DFT results

r²SCAN+U gives Li4Ni3Sn3Sb2O16 (space group Cm) (remark: with a gain too small to trust) a spin-spiral turn angle between the closest neighbors that turn, measured from collinear alignment of 23 degrees.